Li on Sc's site in ScAl7N8 (Cm) (an ordered alloy) was studied in r2SCAN with HSE06 band edges + a polaron self-interaction correction, where its ZPL energy for electron capture by the -1 charge state equals 3.05 eV, its lattice relaxation energy for electron capture by the -1 charge state equals 0.76 eV, its mean phonon energy E_ph for capture of an electron by the -1 charge state equals 75 meV, its lower limit on the Huang–Rhys factor for electron capture by a center of charge -1 equals 10.1, its classical activation energy for non-radiative electron capture by a centre of charge -1 equals 1.71 eV and its PL band width W(300 K) for electron capture by the -1 state equals 0.60 eV.
Within rev-vdW-DF2, HfH(cyclo[CCHCHCHCH])Cl adsorbed on Hf/N-terminated HfN(100) is found to have a net Bader charge of the adsorbate of -0.77 e, an adsorbate-induced work function change, one adsorbate per 1.03 nm² of 0.43 eV and a highest harmonic vibrational frequency of the adsorbate of 3127 cm-1.
An O atom (bonded to 1 Zn at 1.95 Å and 2 In at 2.07 Å; 5.7 Å from the defect's centre; 6.8 Å into the amorphous In3GaZn2O8 from the interface) at an O vacancy (charge 0; 6.8 Å into the amorphous In3GaZn2O8 from the interface) in a stack of all-amorphous Al₂O₃-on-In₃GaZn₂O₈ stack was studied in PBEsol ΔSCF on HSE06 geometries (remark: atoms' shifts narrowly missed their lab check; one small model of the interface; includes a wider rearrangement of the stack; atoms move off their sites), where its O 1s chemical shift from the average binding energy in the bulk-like region of the amorphous In₃GaZn₂O₈ in the absence of the defect equals -1.16 eV, its initial-state (IS) core-level shift ΔE_IS of O 1s, with the mean binding energy inside the defect-free amorphous In₃GaZn₂O₈ taken as zero equals -1.14 eV and its core-hole relaxation contribution to the O 1s chemical shift vs. the defect-free a-In₃GaZn₂O₈ interior average equals -0.02 eV.
A carbon atom occupying an oxygen lattice site adjacent to a carbon atom occupying an oxygen lattice site (C_O–C_O) in monoclinic Ga₂O₃ (charge +1, spin 1/2, on the O site with 3 Ga at a mean 1.91 Å and the O site with 3 Ga at a mean 1.91 Å, about Ci symmetry, nucleus: O with 3 Ga at 1.83 to 1.95 Å, 2.72 Å from the atom with the most spin, mean of 2 alike) was studied in DFT-HSE06, where its p-projected spin magnetization within the atom's PAW sphere equals 0.015 electrons.
Si-Br scission by OH⁻ (aq., Si(SiH₃)₃-Br cluster for post-halogen-etch Si) (direct mechanism with no adduct intermediate, 2 additional explicit waters, etchant concentration 1 mol/L) was studied in LC-ωPBE-D3(BJ)/SMD//B3LYP-D4 (remark: this method missed its lab check; no saddle was found, so a constrained structure stands in for it), where its Gibbs energy of activation Δ‡G at 25 °C referenced to the separated reactants (Si–O bond making, Si–Br bond breaking) equals 37.8 kJ/mol.
A lithium atom occupying an aluminum lattice site adjacent to a hafnium atom occupying an aluminum lattice site (Li_Al–Hf_Al) in wurtzite AlN (P6₃mc, no. 186) (q = +1, S = 1, approx. Cs point group) was studied in DFT-HSE06, where its spin population summed over all Al atoms equals 0.01 electrons, its spin population summed over all Hf atoms equals 0.00 electrons, its spin population summed over all Li atoms equals 0.09 electrons and its spin population summed over all N atoms equals 1.91 electrons.
Within B3LYP-D4/C-PCM, the second intermediate in the aqueous cleavage of the Si-As bond of Si(OH)3-AsH2 (a cluster model of arsenic-doped silicon) by HF2⁻ (3 further explicit waters, etchant at 1 mol/L, associative path; at this point: with the bond broken and a new group on the center) is found to have a ∠(new bond, bond to LG) of 98 degrees.
Within RPBE on rescaled r2SCAN geometries, Fᵢ migration in cubic Au (Fm3̄m, no. 225) (remark: not checked against measurements) is found to have a migration energy for three-dimensional diffusion excluding zero-point energy of 0.35 eV and a migration energy E_m for three-dimensional diffusion including r2SCAN ZPE of 0.34 eV.
Within PW6B95-D3(BJ)//ωB97X-D3(BJ), the initial complex formed between B(CH₃)₃ and N₂H₄ in the gas phase before protolytic cleavage to B(CH₃)₂(NHNH₂) and CH₄ (multiplicity = 1) (remark: not checked against measurements) is found to have an enthalpy change from the free reactants at 298 K of -69.5 kJ/mol.
Within B3LYP-D4/C-PCM with 12 explicit outer waters, the aqueous [Ag(C₅H₇O₂)(OH)]⁻ ion (linear, singlet, ligand bound by 1 C; ligand, in any protonation state: acetylacetonate) is found to have an avg. d(Ag–C_ligand) of 2.215 angstrom, an average Ag–OH bond length of 2.139 angstrom, a number of solute–outer water hydrogen bonds with the solute as donor of 1 and a number of H-bonds accepted by the solute from the outer waters of 5.
An O atom (bonded to 2 Ga and 1 Zn; 3.05 Å from the defect) at interstitial H (charge +1; as a hydroxyl; nearest metals Zn at 2.3 Å, Zn at 2.5 Å, Ga at 2.6 Å, Zn at 2.8 Å and Ga at 2.9 Å) in amorphous Ga-Zn oxide (Ga:Zn = 1:2) was studied in HSE06 on r2SCAN geometries (remark: such values missed their lab check; a learned potential made the glass; includes a lasting rearrangement of the glass), where its electric quadrupole coupling constant C_Q of the O-17 nucleus equals 5.25 MHz.
Within r2SCAN+rVV10 on rev-vdW-DF2 geometries, an ordered monolayer of the phosphonic acid C12H27O3P (R-PO(OH)2 → RPO3H* + ½ H2, R = dodecyl) on pristine tetragonal W₂N (001), isostructural with β-Mo₂N (coverage 3.64 molecules nm⁻², 2 per surface cell) (remark: this kind of calculation missed its lab check; such changes were mostly too negative) is found to have a work function change upon coating of -1.88 eV.
A C atom (bonded to H, 2 C and Pt; one of 4 alike) of intact adsorbed Pt(MeCp)Me3 on clean (1̄11)-oriented monoclinic HfO₂ surface (surface concentration Γ = 0.76 nm⁻²) was studied in r2SCAN on r2SCAN+rVV10 geometries, where its ground-state QTAIM charge of C equals -0.08 e, its Bader charge on core-ionised C, counting the hole's positive charge equals -1.21 e, its core-hole-induced increase in the adsorbate's Bader electron count (overestimates CT) equals 0.10 and its peak-to-peak variation of the initial-state carbon 1s shift among like atoms equals 0.38 eV.
Within RPBE, N diffusion along the Σ19 (116)[1-10] symmetric tilt grain boundary in bcc Mo (remark: the same calculation in r2SCAN missed its lab check) is found to have a [11̄0] diffusion activation energy, migration plus any defect formation of 0.75 eV, a [331̄] diffusion activation energy, migration plus any defect formation of 2.28 eV, a minimum activation energy over directions, referenced to bulk diffusion of 0.06 eV and a difference between grain-boundary and bulk activation energies plus segregation energy (lowest-barrier direction) of -1.82 eV.
Within HSE06 on r2SCAN geometries, an O atom (neighbours Ga at 1.81 Å (which has 4 O), In at 2.07 Å (5 O), In at 2.13 Å (6 O); 3.73 Å from the defect) at an O vacancy (charge 0; the missing O was bonded to 2 In, 1 Ga and 1 Zn; nearest metals Ga at 1.5 Å, In at 2.1 Å, In at 2.6 Å, Zn at 2.9 Å and Zn at 3.0 Å) in amorphous In-Ga-Zn oxide (In:Ga:Zn = 3:2:1) (remark: such values missed their lab check; a learned potential made the glass) is found to have an electric quadrupole coupling constant C_Q of the O-17 nucleus of 5.65 MHz and a quadrupolar asymmetry of 0.43.
Within PBEsol (partly with r2SCAN force constants) + T-matrix, a silicon atom occupying a germanium lattice site (Si_Ge) in rutile GeO₂ (P4₂/mnm, no. 136) (uncharged) (remark: not checked against measurements) is found to have a lowest resonance frequency in phonon scattering from the phase shifts, including broad resonances of 5.9 THz.
S impurity at the Ru(0001)/Ti(0001) CSL interface (one solute per 1.01 nm² of interface, lattice-matched at 16:13 surface cells with a 13.9° twist, mismatch strain of 2.2% and 2.2% taken up by Ti) was studied in DFT-PBEsol (remark: not checked against measurements; an idealized interface, with no sites tried inside the Ti), where its E_seg at the most favorable segregation site, relative to a substitutional site in bulk Ru (negative if bound) equals -3.11 eV.
rs-AlN with 6.25 cation% Mg and 2.08 cation% W (zero stress, one Al₄₄Mg₃WN₄₈ special quasirandom structure (SQS)) was studied in DFT-PBEsol (remark: the same calculation in r2SCAN+rVV10 missed its lab check), where its energy difference from the wurtzite phase, E − E_wurtzite equals 156.6 meV per formula unit.
N2H4 adsorbed on fluorinated anatase TiO2(101), with 5.2 terminal F and 5.2 bridging F per nm² (coverage 0.86 per nm², intact) was studied in r2SCAN+rVV10 (remark: not checked against measurements), where its E_ads (negative for stable adsorption) equals -1.03 eV.
A Zn atom (with a share of the trapped electrons; neighbours O at 1.90, 2.10 and 2.14 Å; nearest metal Zn at 2.44 Å; 2.01 Å from the defect) at an O vacancy (charge 0; the missing O was bonded to 1 In and 3 Zn; nearest metals Zn at 1.5 Å, Zn at 2.0 Å, Zn at 2.4 Å, In at 2.5 Å and Zn at 3.1 Å) in a-In-Zn-O (cation ratio In:Zn = 1:5) was studied in DFT-r2SCAN (remark: such values missed their lab check; a learned potential made the glass), where its ⁶⁷Zn quadrupolar coupling constant C_Q equals -22.0 MHz and its quadrupolar asymmetry equals 0.51.
A tungsten atom occupying a hafnium lattice site (W_Hf) in HfO₄Zr (Cmmm, no. 65) (dopant-favourable growth limit, (Δμ_W, Δμ_Hf) = (0, -5.11) eV with respect to the elements) was studied in r2SCAN with HSE06 band edges (remark: the host itself is unstable; the chemical potentials are unsure; not checked against measurements), where its formation energy at the VBM for charge state -2 equals 9.87 eV and its formation energy at the VBM for charge state -3 equals 14.96 eV.
the cleavage of the Sc–N bond by HF in water for the ScF₂(H₂O)-NHSc(OH)₂(H₂O) cluster model of ScN (3 extra explicit H2O, [etchant] = 1 M, incoming ligand coordinates to the metal first) was studied in ωB97M-V/SMD//B3LYP-D4 (remark: this method missed its lab check; includes the metal's uptake of water; the metal may hold too few waters; forms with a further bridge, which can be much lower, were left out), where its relative Gibbs energy of the pre-reactive complex (25 °C, separated reactants as zero) equals -100.4 kJ/mol, its relative Gibbs energy of TS1 (Sc-F formation, 25 °C, separated reactants taken as zero) equals -81.2 kJ/mol, its Gibbs free energy of the intermediate (bond intact, new non-water ligand on the metal) relative to the separated reactants at 25 °C equals -138.0 kJ/mol, its free energy of the second transition state (Sc–N bond breaking and hydrogen transfer) with respect to the isolated reactants at 25 °C equals -83.6 kJ/mol and its free energy of the product complex with respect to the isolated reactants at 25 °C equals -189.6 kJ/mol.
The band of the symmetric C-H stretch of CH3 bonded to Si (3 modes per cell) at the reacting site after the step N-H* + SiMe3(NMe2) → N-SiMe3* + HNMe2 on amorphous Si₃N₄ slab bearing 4.3 NH₂ and 4.3 NH per square nanometer of surface (simulation cell of 1.2 nm²) was studied in rev-vdW-DF2 (remark: one small patch, and a learned potential made the glass; the product may have lower forms), where its average bond length for the stretching mode equals 1.104 angstrom.
A surface Rh atom (bonded to 9 Rh, and to C and 2 Co of the adsorbate; 0.1 Å above the adsorbate-free surface's top heavy atom) beside intact adsorbed dicobalt hexacarbonyl tert-butylacetylene on bare Rh(111) (coverage 1.01 per nm²) was studied in PBEsol ΔSCF on r2SCAN+rVV10 geometries (remark: its lab check passed, but had no case like this; partly dissociated, with a bond stretched by over 18%; at best metastable, as a reacted form is lower), where its E_B(Rh 3d5/2) (E_F = 0, calibrated to one experimental line) equals 307.25 eV and its Rh 3d5/2 core-level shift with respect to the substrate line equals 0.03 eV.
the polar Pca2₁ phase of HfO₂ with 3.12 cat.% Be and compensating vacancies on 1.56% of O sites ((111) epitaxial film, -2% biaxial strain, alloy modeled by one Hf₃₁BeO₆₃ SQS) was studied in DFT-r2SCAN (remark: not checked against measurements), where its unit-cell parameter a equals 5.204 angstrom, its unit-cell edge b equals 5.006 angstrom and its lattice parameter c equals 5.007 angstrom.
A recoiling O atom in InGaZnO4 (layered, Ga/Zn-ordered structure, axes b < a < c, bonded to 1 Ga and 3 In, 182-atom cell at 0 K, kicked about 3° off [100], 62° from pointing at a bonded neighbour, on a line that passes 0.9 Å from the In atom 3.9 Å ahead) was studied in r2SCAN molecular dynamics, where its greatest distance of the primary recoil atom from its original site for an initial kinetic energy of 11.9 eV equals 2.75 angstrom and its greatest distance of the primary recoil atom from its original site for an initial kinetic energy of 13.1 eV equals 3.16 angstrom.
Br bound to the Al vacancy in cubic AlNi₃ (Pm3̄m, no. 221) (Br coordinated by 12 Ni, vacancy formation energy included, Br from HBr releasing H₂, removed Al referenced to elemental Al) was studied in DFT-r2SCAN (remark: not checked against measurements; run without spin, though r2SCAN would give the crystal moments), where its heat of solution without zero-point correction equals 4.87 eV and its dissolution energy including zero-point vibrational energy equals 4.86 eV.
V substituting for Si at the C-core basal-plane 90° Shockley partial in hexagonal CSi (P6₃mc, no. 186) (4H polytype, Burgers vector 1/3⟨1-100⟩, line along ⟨11-20⟩, glide plane (0001), core structure: glide set, with the single-period reconstruction, one defect per 12.3 Å of line) was studied in DFT-r2SCAN (remark: this method missed its lab check in Si), where its segregation energy to the dislocation with E_F at VBM + 0.51 eV, sign chosen so that positive means attraction equals 1.15 eV and its segregation energy to the dislocation with E_F at VBM + 2.07 eV, sign chosen so that positive means attraction equals 1.14 eV.
the saddle point for breaking the Sn-O bond of the Sn(OH)₂F-OSn(OH)₃ cluster (SnO₂ model) by the OH⁻ anion in water (3 further explicit waters, etchant at 1 mol/L, hydrolysis; at this point: Sn-O breaks) was studied in B3LYP-D4/C-PCM, where its imaginary frequency magnitude equals 58 cm-1.
Within r2SCAN+rVV10 on r2SCAN geometries, an interstitial metal atom, Fe, in organosilicate low-k dielectric (SiCOH) with [CH3]/[Si] = 2/3 (q = +1 e, averaged over the simulation cells) (remark: not checked against measurements; the glass is a bond-switching model) is found to have a barrier to diffuse 10 Å from its lowest-energy site of 0.84 eV.
the polar Pca2₁ phase of HfO₂ with 6.25 cat.% La and compensating vacancies on 1.56% of O sites ((001) layer under equibiaxial strain of 0%, one Hf₃₀La₂O₆₃ special quasi-random cell, domain-wall-free switching with interchange of spacer and polar sublayers) was studied in DFT (LDA) (remark: not checked against measurements), where its switching barrier E_b equals 54.6 meV per formula unit, its relative energy of the reversed state (initial state = 0, dopants not redistributed) equals 31.3 meV per formula unit and its c-axis spontaneous polarization, half the polarization change on switching equals 49.8 μC/cm².
Within PBEsol + SOC + Landauer transport, Mg at the Σ3 (111)[11̄0] STGB in bcc W (dopant on W site, 1.44 dopant atoms/nm²) (remark: the same calculation in r2SCAN missed its lab check on pure metals' clean boundaries; may not be converged) is found to have a segregation-induced change in GB specific resistance of 0.010 fΩ m², a RA product of 1.45 fΩ m², a mean reflection coefficient for electrons of 53.5 % and a Landauer conductance per unit area of 0.3682 ×10¹⁵ S/m².